Simulation summary

compound & system & theory & remark & result \\
\hline
gas-phase dissociative electron attachment e⁻ + dmap → (CH3)2NCH2CHCH3 + O⁻ & parent molecule: 1-dimethylamino-2-propoxyl radical & B2GP-PLYP-D3(BJ)//ωB97X-D3(BJ) & not checked against measurements & thermochemical threshold energy at 0 K 2.47 eV \\
RuI3 adsorbed on the Al-terminated RuAl(100) surface & - & RPBE//rev-vdW-DF2 & the same calculation in rev-vdW-DF2 missed its lab check; some starts fell apart, so it may be short-lived & adsorption energy (negative if bound) -4.42 eV; formation energy (against Ru(s), HI(g) and H2(g)) -3.25 eV \\